{"compound": "NbSeTe", "system": "two-dimensional (2D) nanosheet", "method": "DFT (PBE)", "DOS near EF (about ±0.2 eV) [states/eV per atom]": 0.694}
{"compound": "KMnF₃", "space_group": "P4/mmm", "system": "lattice parameters set to KFeF₃ values", "method": "rSCAN", "net magnetization [Bohr magnetons per atom]": 0.00}
{"compound": "cubic CdS", "space_group": "F4̄3m", "system": "biaxially strained by -1% in the (001) plane", "method": "hybrid DFT (HSE06)", "computed bandgap [eV]": 1.82, "lab value": "unstrained CdS (sphalerite, F-43m): band gap 2.42 eV (298 K)"}
{"compound": "CoCu", "space_group": "C2/m", "system": "R3̄m configuration", "method": "DFT (PBE)", "DOS near EF (about ±0.4 eV) [states/eV per atom]": 0.966, "near-EF spin polarization [%]": -64.85, "largest atomic spin magnetic moment [μB]": 1.634, "total-energy difference E − E(ordered Cm) [meV atom⁻¹]": 3.975}